Calculated properties

Compound, System, Theory, Length of the newly formed C-Hf bond in the product [Å]
HfF4 (100) surface, "ligand transfer F* + Al(C2H5)3 → C2H5* + AlF(C2H5)2, which hands C2H5 to a top Hf atom (originally bonded to 6 F), 1.52 nm² surface cell", r²SCAN+rVV10, 2.15